Q: What does r2SCAN meta-GGA give for SrPt5Ge3 (Cmcm)?
A: The electrons per atom (filled shells, Pt 5d) is 9.0, the band centre from the Fermi level (filled shells, Pt 5d) is -3.65 eV, the electrons per atom (filled shells, Ge 4s) is 1.5, the band centre from the Fermi level (filled shells, Ge 4s) is -9.52 eV, the electrons per atom (filled shells, Ge 4p) is 2.9 and the band centre from the Fermi level (filled shells, Ge 4p) is -4.33 eV.

Q: What does r2SCAN+U give for Rb2MnV2O6Cl2 (Iba2, #45)?
A: The electrons per atom (filled shells, O 2p) is 4.8, the band centre from the valence band top (filled shells, O 2p) is -3.22 eV, the electrons per atom (filled shells, Cl 3p) is 5.7 and the band centre from the valence band top (filled shells, Cl 3p) is -1.86 eV.

Task: estimate the r2SCAN meta-GGA result for LaPdAl2 (Cmcm, #63).
Answer: electrons per atom (filled shells, La 5d) 2.1, band centre from the Fermi level (filled shells, La 5d) -1.93 eV, electrons per atom (filled shells, La 4f) 0.1, band centre from the Fermi level (filled shells, La 4f) -1.61 eV, electrons per atom (filled shells, Pd 4d) 9.2 and band centre from the Fermi level (filled shells, Pd 4d) -3.94 eV

Q: What does r2SCAN+rVV10 give for In2Te2Se (I41md, #109)?
A: The electrons per atom (filled shells, In 5s) is 1.1, the band centre from the valence band top (filled shells, In 5s) is -5.81 eV, the electrons per atom (filled shells, In 5p) is 1.7, the electrons per atom (filled shells, Te 5s) is 1.7, the band centre from the valence band top (filled shells, Te 5s) is -10.68 eV and the electrons per atom (filled shells, Te 5p) is 4.3.

Task: estimate the r2SCAN meta-GGA result for SrBiO3 (R-3c, #167).
Answer: electrons per atom (filled shells, Bi 6s) 1.4, band centre from the Fermi level (filled shells, Bi 6s) -9.13 eV, electrons per atom (filled shells, Bi 6p) 1.2, band centre from the Fermi level (filled shells, Bi 6p) -5.20 eV, electrons per atom (filled shells, O 2p) 5.1 and band centre from the Fermi level (filled shells, O 2p) -3.37 eV

Q: What does r2SCAN meta-GGA give for NbAuZn2 (P4/mmm, #123)?
A: The electrons per atom (filled shells, Nb 4d) is 4.8, the band centre from the Fermi level (filled shells, Nb 4d) is -2.02 eV, the electrons per atom (filled shells, Au 5d) is 9.8, the band centre from the Fermi level (filled shells, Au 5d) is -5.07 eV, the electrons per atom (filled shells, Zn 3d) is 10 and the band centre from the Fermi level (filled shells, Zn 3d) is -7.57 eV.

Q: What does r2SCAN+rVV10 give for tungstenite (tungsten disulfide) (P63/mmc, #194)?
A: The electrons per atom (filled shells, W 5d) is 4.9, the band centre from the valence band top (filled shells, W 5d) is -3.98 eV, the electrons per atom (filled shells, S 3p) is 4.3 and the band centre from the valence band top (filled shells, S 3p) is -4.24 eV.

Q: What does r2SCAN meta-GGA give for LaIrCd (Cmcm)?
A: The electrons per atom (filled shells, La 5d) is 2.3, the band centre from the Fermi level (filled shells, La 5d) is -2.65 eV, the electrons per atom (filled shells, La 4f) is 0.2, the band centre from the Fermi level (filled shells, La 4f) is -1.79 eV, the electrons per atom (filled shells, Ir 5d) is 8.1 and the band centre from the Fermi level (filled shells, Ir 5d) is -2.45 eV.

Task: estimate the r2SCAN meta-GGA result for MnAgAuGa (P-4m2, #115).
Answer: electrons per atom (filled shells, Mn 3d) 5.5, band centre from the Fermi level (filled shells, Mn 3d) -3.56 eV, electrons per atom (filled shells, Ag 4d) 9.8, band centre from the Fermi level (filled shells, Ag 4d) -5.60 eV, electrons per atom (filled shells, Au 5d) 9.6 and band centre from the Fermi level (filled shells, Au 5d) -5.41 eV

Q: What does r2SCAN meta-GGA give for LaPdScS3 (P21/m)?
A: The electrons per atom (filled shells, S 3p) is 4.7 and the band centre from the Fermi level (filled shells, S 3p) is -4.05 eV.

Q: What does r2SCAN meta-GGA give for Cr5CoRh6 (Immm)?
A: The electrons per atom (filled shells, Cr 3d) is 4.9, the band centre from the Fermi level (filled shells, Cr 3d) is -1.99 eV, the electrons per atom (filled shells, Co 3d) is 7.6, the band centre from the Fermi level (filled shells, Co 3d) is -2.92 eV, the electrons per atom (filled shells, Rh 4d) is 8.3 and the band centre from the Fermi level (filled shells, Rh 4d) is -2.88 eV.

Task: estimate the r2SCAN meta-GGA result for SrCaPd4 (F-43m).
Answer: electrons per atom (filled shells, Pd 4d) 9.5 and band centre from the Fermi level (filled shells, Pd 4d) -2.75 eV

Task: estimate the r2SCAN+U result for LiMn3(HPO4)2(PO4) (C2/c, #15).
Answer: electrons per atom (filled shells, O 2p) 5.1 and band centre from the valence band top (filled shells, O 2p) -4.28 eV

Q: What does r2SCAN meta-GGA give for La3YAl8 (P3m1, #156)?
A: The electrons per atom (filled shells, Al 3p) is 2.1 and the band centre from the Fermi level (filled shells, Al 3p) is -2.79 eV.

Q: What does r2SCAN meta-GGA give for Y2Ta4In3C3 (C2/c, #15)?
A: The electrons per atom (filled shells, In 5p) is 2.4, the band centre from the Fermi level (filled shells, In 5p) is -3.30 eV, the electrons per atom (filled shells, C 2p) is 3.3 and the band centre from the Fermi level (filled shells, C 2p) is -4.28 eV.

Task: estimate the r2SCAN+U result for Cs3PuBr6 (P21/c, #14).
Answer: electrons per atom (filled shells, Cs 5p) 6.0, band centre from the valence band top (filled shells, Cs 5p) -7.56 eV, electrons per atom (filled shells, Pu 6d) 1.9, electrons per atom (filled shells, Pu 5f) 5.2, band centre from the valence band top (filled shells, Pu 5f) -0.55 eV and electrons per atom (filled shells, Br 4p) 5.5